PBEsol gives Bi$_4$SnSc$_5$ (110) (#87) (13.2 Å thin film) a density of states within about 0.2 eV of the Fermi energy of 0.421 states/eV per atom.
r²SCAN predicts that the (010) surface of Hf2RuSi2 (C2/m) (6.0 Å film) has a density of states within about 0.2 eV of the Fermi energy of 0.849 states/eV per atom.
LDA gives ZrHf$_2$Sc$_8$ (110) (#2) (8.6 Å thin film) a density of states within about 0.2 eV of the Fermi energy of 1.690 states/eV per atom.
LDA gives a film with its surfaces parallel to the (11$\bar{2}$0) planes of GaZnAg (thickness of about 9 Å, with substitution of the outermost Ag by Au) (remark: doubtful) a density of states within about 0.2 eV of the Fermi energy of 0.286 states/eV per atom.
r²SCAN predicts that AlZn (#123) has a density of states within about 0.2 eV of the Fermi energy of 0.293 states/eV per atom and an average band velocity magnitude at E$_F$ of 16.39 10⁵ m/s.
r2SCAN+rVV10 gives Cu$_2$YLiP$_2$ (#164) a density of states within about 0.2 eV of the Fermi energy of 0.059 states/eV per atom.
r2SCAN+rVV10 predicts that IrMnCaGe$_2$ (100) (#119) (4.0 Å thin film) has a density of states within about 0.2 eV of the Fermi energy of 0.583 states/eV per atom, a spin polarization P close to the Fermi level of 7.61 % and a maximum site-projected spin moment of 4.051 μ_B.
HSEsol predicts that IrTiGe (11$\bar{2}$0) (#187) (6.4 Å thin film) has a density of states within about 0.2 eV of the Fermi energy of 0.477 states/eV per atom.